First-principles data

GW (G0W0 from HSE06) run on Zr3SSe5 in P3m1, external pressure of 1 GPa finished: calculated band gap = 1.13 eV
HSE06 hybrid DFT run on Ba2Nb2O7 in C2/m finished: calculated band gap = 5.85 eV
DFT (PBEsol) run on CrFeCoGa in F-43m, on the lattice of CrFeCoSi (remark: doubtful; without LO-TO splitting) finished: highest Γ-point phonon frequency = 328 cm⁻¹
PET-OMAD-S (machine-learned potential) run on In2SSe2 in Cm (remark: without LO-TO splitting) finished: highest Γ-point phonon frequency = 288 cm⁻¹
DFT (PBEsol) run on Pb2HgSnS4 in Pmm2 finished: cell volume per atom = 23.8 Å^3/atom
r2SCAN meta-GGA run on Ga2Al3P4As in Imm2, +2.4% isotropic strain within the (010) plane finished: total energy per atom referenced to zero strain = 13.62 meV per atom, average in-plane stress (tensile positive) = 4.237 GPa
PET-MAD-S 1.6 (machine-learned potential) run on Ba2RuRhSi2 in P-4m2 finished: G_VRH = 31.01 GPa, Young's modulus (Voigt–Reuss–Hill average) = 75.49 GPa, elastic stiffness constant C11 = 122.7 GPa, elastic stiffness constant C12 = 37.61 GPa, elastic stiffness constant C13 = 17.04 GPa, elastic stiffness constant C33 = 52.81 GPa
GAM run on wurtzite GaN in P63mc, +2% biaxial strain in the (10-10) plane finished: static dielectric constant κ = 12.2 [observed: unstrained GaN (P63mc): static permittivity = 8.9 (300 K)]